Simulation summary

Within HSE06, Mn2VS6 (No. 12) is found to have a computed energy band gap of 0.00 eV.
PuTiF6 (No. 2) was studied in HSE06, where its computed energy band gap equals 3.10 eV.
Within HSE06, NaLiGe2Br6 (No. 15) is found to have a computed energy band gap of 3.93 eV.
KIn2Br3 (No. 139) was studied in r2SCAN+rVV10, where its computed energy band gap equals 1.77 eV.
lead zirconium oxide (PbZrO3) (No. 62) was studied in HSE06, where its computed energy band gap equals 3.69 eV.
Within HSE06, RbUTaO6 (Imma) is found to have a computed energy band gap of 3.59 eV.
Ce2MgGe2 (No. 127) was studied in r2SCAN, where its computed energy band gap equals 0.00 eV.
In experiments on AgIO4 (I41/a), the band gap is 1.69 eV (direct). AgIO4 (I41/a) was studied in HSE06, where its computed energy band gap equals 1.66 eV.